Computed values

| crystal | space group | case | theory | remark | result | observed |
|---|---|---|---|---|---|---|
| Rb2NaRuF6 | Fm-3m | (110)-oriented surface, d_slab = 6.0 Å | SevenNet-0 (machine-learned potential) | - | surface energy 0.36 J/m² | - |
| Ru2CoNi3Al6 | P4mm | neutral aluminum-on-nickel antisite defect (AlNi) (next to 8 Al, 5 Ni and 1 Ru), relative to the pure elements, supercell of 48 atoms | r²SCAN+rVV10 | - | defect formation energy 1.55 eV | - |
| FeCo5 | R32 | Cr substituting for Fe, 1 in 4 | DFT-PBEsol | doubtful | density of states within about 0.4 eV of the Fermi level 1.157 states/eV per atom; spin polarisation near the Fermi level -24.54 %; net spin moment of the cell 33.41 μB; largest spin moment on one atom 2.371 μB | - |
| Ba3CaSr2Fe2O12 | P-4 | - | DFT-HSE06 | doubtful | net moment 0.40 μB per atom | - |
| Rb2NaScBr6 | I4/m | substitutional sulfur impurity at the bromine site (SBr) (2-fold site), 1 out of 30 | DFT-PBEsol | - | substitution energy 2.73 eV | - |
| Fr2Ni3Te4 | Fmmm | (110) surface, 5.7 Å film | PET-MAD-S 1.6 (machine-learned potential) | - | surface energy 0.48 J/m² | - |
| aurous iodide (AuI) | C2/m | neutral gold-site vacancy (VAu) (site 2 of 2), I-rich case, periodic cell with 32 atoms | HSE06+D3(BJ) | doubtful: it includes the strain energy of another functional's geometry | defect formation energy 0.20 eV | - |
| B-type scandium(III) oxide | - | substitutional platinum impurity at the scandium site (PtSc) (site 3 of 3), 1 out of 12 | r²SCAN+rVV10 | - | net spin moment of the cell 1 μB; largest spin moment on one atom 0.518 μB | - |
| Ti4TaNb3Te4 | I4mm | - | MACE-MPA-0 (machine-learned potential) | doubtful: it includes the strain energy of another functional's geometry | energy of formation -0.45 eV per atom | - |
| chalcopyrite cadmium tin diphosphide | I-42d | substitutional cobalt impurity at the tin site (CoSn), 1 out of 8 | DFT-HSE06 | - | calculated widest gap near the Fermi level 0.585 eV; calculated gap between filled and empty levels 0.000 eV; net spin moment of the cell 1 μB; largest spin moment on one atom 1.690 μB | undoped CdSnP2 (chalcopyrite, I-42d): band gap = 1.15 eV |
| HfMn4In | F-43m | substitutional titanium impurity at the hafnium site (TiHf), 1 out of 4 | DFT-r2SCAN | doubtful | substitution energy 0.10 eV | - |
| MgLa2Ga2 | - | (100) slab, slab thickness of about 8 Å, surface indexed in the ordered cell | DFT-r2SCAN | - | work function 2.83 eV | - |
| Cd5HgTe6 | P31m | - | PET-OMAD-S (machine-learned potential) | - | volume 34.3 Å³ per atom | - |
| cesium magnesium triiodide (CsMgI3) | P6_3/mmc | (10-10)-oriented surface, d_slab = 7.0 Å | DFT-PBEsol | - | surface energy 0.07 J/m² | - |
| rock-salt uranium monoarsenide | - | - | MVS | - | net moment 1.35 μB per atom | - |
| potassium cyanide (KCN) | Cc | (010)-oriented surface, d_slab = 6.5 Å | DFT-PBEsol | - | mean distance to the nearest neighbour 1.700 Å; distance between the film's outermost nuclei 4.743 Å; shortest distance between two atoms 1.175 Å | - |
| Hf2Rh2Au | P4/mbm | (100)-oriented surface, d_slab = 3.7 Å | HLE17 | - | density of states within about 0.2 eV of the Fermi level 1.525 states/eV per atom | - |
| BaPdAs | P-6m2 | (11-20)-oriented surface, d_slab = 10.8 Å | PBEsol+SOC | - | surface energy 0.90 J/m² | - |
| Ba3SrAs | R-3m | substitutional rubidium impurity at the barium site (RbBa), 1 out of 21 | vdW-DF-cx | - | density of states within about 0.4 eV of the Fermi level 0.975 states/eV per atom | - |
| indium(II) sulfide (InS) | - | substitutional tin impurity at the indium site (SnIn) in a sheet, 1 out of 18 | TM | doubtful | net spin moment of the cell 0.500 μB; largest spin moment on one atom 0.083 μB | - |
| CuCd2GaS4 | Cm | neutral copper-site vacancy (VCu), relative to the pure elements, supercell of 32 atoms | DFT (LDA) | doubtful: it includes the strain energy of another functional's geometry | defect formation energy 1.17 eV | - |
| Ti3V3Pt2 | R32 | - | MACE-MPA-0 (machine-learned potential) | - | volume 15.0 Å³ per atom | - |
| Zr2TaSiC4 | P3m1 | (11-20) surface, 5.1 Å film | DFT-r2SCAN | - | calculated band gap 0.00 eV | - |
| ZnBi2F12 | - | 2D form | DFT-r2SCAN | - | ionization potential 10.99 eV | - |
| Ca3PdAg2 | P4/mmm | substitutional gold impurity at the palladium site (AuPd), 1 out of 4 | PET-OMat-S (machine-learned potential) | - | substitution energy -0.24 eV | - |
| Nb15In | Pm-3m | neutral niobium-site vacancy (VNb) (site 4 of 4), supercell of 32 atoms | DFT-r2SCAN | - | density of states within about 0.4 eV of the Fermi level 1.064 states/eV per atom | - |
| Mg2Pd3Cu3 | Pmmm | neutral copper-site vacancy (VCu) (next to 4 Cu, 4 Mg and 4 Pd), supercell of 32 atoms | HISS | - | density of states within about 0.4 eV of the Fermi level 0.186 states/eV per atom | - |
| Sn2GeSeTe2 | P3m1 | neutral selenium-site vacancy (VSe) (next to 3 Ge and 3 Sn), relative to the pure elements, supercell of 48 atoms | DFT-r2SCAN | - | defect formation energy 2.59 eV | - |
| Ti3Co | Imm2 | (100) surface, 8.6 Å film | DFT-HSE06 | doubtful: it includes the strain energy of another functional's geometry | surface energy 2.27 J/m² | - |
| AgSnSiAs3 | P1 | - | PET-MAD-S 1.6 (machine-learned potential) | - | volume 25.0 Å³ per atom | - |
| Rb2CdF2Cl2 | I4/mmm | (100)-oriented surface, d_slab = 6.9 Å | DFT-PBEsol | - | calculated band gap 3.49 eV | - |
| In3Al3P2As4 | P3m1 | neutral In-on-Al antisite (next to 4 P), 48-atom cell, from the pure elements | r²SCAN+D3(BJ)-ATM | - | defect formation energy 0.48 eV | - |